Simulation summary

## TlTeF5 [Pnma]
r2SCAN+rVV10 results
hole density of states mass: 2.7 m_e
effective density of valence states at 300 K: 1.1e+20 per cm³
distance to the next valence band: 0.00 eV